Calculated properties

crystal, space group, case, functional, minimum distance between the two manganese atoms [angstrom]
La3MnRu5Sb6, P2, distant dopant pair, r²SCAN, 6.435